amorphous HfO2 surface with an OH density of 6.7 nm⁻², reaction O-[C3H9Si]* + ZnEt2 → O-ZnEt* + [C3H9Si]Et (ZnEt2 = diethylzinc) at a full inhibitor layer of (dimethylamino)trimethylsilane (bound by SiMe3(NMe2) + H* → SiC3H9* + C2H7N; 2.5 per nm²), less one molecule per cell,, slab cell with a surface area of 1.19 nm² / r2SCAN+rVV10 (remark: not checked against measurements; one patch of a glass that a learned potential made) / transition-state energy referenced to the reactants at infinite separation 1.06 eV / reaction barrier from the adsorbed state 2.04 eV / adsorbed-product state energy with respect to the isolated reactants -0.35 eV / reaction energy from the separated reactants to the separated products 0.06 eV